Calculated properties

DFT (LDA) predicts that Pd<sub>2</sub>LaEuAs<sub>2</sub> (No. 164) has a magnetic moment of 1.11 μB/atom.
r²SCAN+rVV10 gives Co<sub>5</sub>Mn<sub>4</sub> (No. 139) (+3.6% uniaxial deformation along [100]) a magnetic moment of 2.53 μB/atom.
DFT-HSE06 gives Al<sub>8</sub>Fe<sub>4</sub>Hf (No. 139) (at p = 5 GPa) a magnetic moment of 0.65 μB/atom.
HISS gives Ta2FeCu (P4/mmm) a magnetic moment of 0.29 μB/atom.
HSEsol predicts that Pd<sub>4</sub>Ni<sub>2</sub>Co<sub>6</sub>Fe<sub>3</sub> (No. 8) (Cm ordered phase, 33% dissimilar pairs) has a magnetic moment of 1.61 μB/atom.
SCAN+rVV10 predicts that Al<sub>4</sub>Cr<sub>3</sub> (No. 139) ((001)-plane biaxial strain: -0.8%) has a magnetic moment of 0.29 μB/atom.
v2-sregTM predicts that GaNiSc<sub>2</sub>O<sub>6</sub> (No. 146) has a magnetic moment of 0.10 μB/atom.
DFT (LDA) gives Co7Al (Fm-3m) a magnetic moment of 1.11 μB/atom.